Computed values

orthorhombic SrInAl (Ima2) by r2SCAN → In quadrupolar coupling magnitude 44.8 MHz, In NQR frequency ν_NQR (highest line) 7.40 MHz, EFG tensor eigenvalue V_zz for Al 0.75 ×10²¹ V/m², asymmetry parameter of the electric field gradient at Al 0.42, Al quadrupolar coupling magnitude 2.65 MHz, Al NQR frequency ν_NQR (highest line) 0.771 MHz
orthorhombic ordered Hf0.5Ti0.5Nb3 (Cmmm) by r2SCAN → Ti quadrupolar coupling magnitude 6.37 MHz, Ti NQR frequency ν_NQR (highest line) 1.35 MHz
orthorhombic MnNiSi by r2SCAN → Ni quadrupolar coupling magnitude 3.74 MHz, Ni NQR frequency ν_NQR (highest line) 1.97 MHz, EFG tensor eigenvalue V_zz for Si 0.81 ×10²¹ V/m², asymmetry parameter of the electric field gradient at Si 0.09
TaRuZn (Cmcm) by r2SCAN → Ru quadrupolar coupling magnitude 15.7 MHz, Ru NQR frequency ν_NQR (highest line) 4.69 MHz, EFG tensor eigenvalue V_zz for Zn 9.58 ×10²¹ V/m², asymmetry parameter of the electric field gradient at Zn 0.10, Zn quadrupolar coupling magnitude 28.3 MHz, Zn NQR frequency ν_NQR (highest line) 8.46 MHz
monoclinic Mn2VSe4 (C2/m) by r2SCAN → V quadrupolar coupling magnitude 2.32 MHz, V NQR frequency ν_NQR (highest line) 0.478 MHz
KZnSb (P63/mmc) by r2SCAN+rVV10 → Zn quadrupolar coupling magnitude 33.2 MHz, Zn NQR frequency ν_NQR (highest line) 9.95 MHz, EFG tensor eigenvalue V_zz for Sb -11.3 ×10²¹ V/m², asymmetry parameter of the electric field gradient at Sb 0.00, Sb quadrupolar coupling magnitude 148 MHz, Sb NQR frequency ν_NQR (highest line) 44.3 MHz
CeTiO3Br (C2/m) by r2SCAN+U → Br quadrupolar coupling magnitude 26.5 MHz, Br NQR frequency ν_NQR (highest line) 15.1 MHz
monoclinic Rb3Li2VF9 (C2/m) by r2SCAN+U → V quadrupolar coupling magnitude 14.1 MHz, V NQR frequency ν_NQR (highest line) 3.02 MHz
monoclinic MgN2Cl2 (C2/m) by r2SCAN+rVV10 → N quadrupolar coupling magnitude 5.68 MHz, N NQR frequency ν_NQR (highest line) 4.27 MHz, EFG tensor eigenvalue V_zz for Cl -2.28 ×10²¹ V/m², asymmetry parameter of the electric field gradient at Cl 0.03, Cl quadrupolar coupling magnitude 4.50 MHz, Cl NQR frequency ν_NQR (highest line) 2.25 MHz
Na2Bi2PaSe6 (C2/m) by r2SCAN+rVV10 → Bi quadrupolar coupling magnitude 81.7 MHz, Bi NQR frequency ν_NQR (highest line) 13.2 MHz
tetragonal ScCu2 (I4/mmm) by r2SCAN → Cu quadrupolar coupling magnitude 5.67 MHz, Cu NQR frequency ν_NQR (highest line) 2.83 MHz
tetragonal Sc2MgRuC (P4/mmm) by r2SCAN → Mg quadrupolar coupling magnitude 3.58 MHz, Mg NQR frequency ν_NQR (highest line) 1.07 MHz, EFG tensor eigenvalue V_zz for Ru -19.2 ×10²¹ V/m², asymmetry parameter of the electric field gradient at Ru 0.00, Ru quadrupolar coupling magnitude 214 MHz, Ru NQR frequency ν_NQR (highest line) 64.2 MHz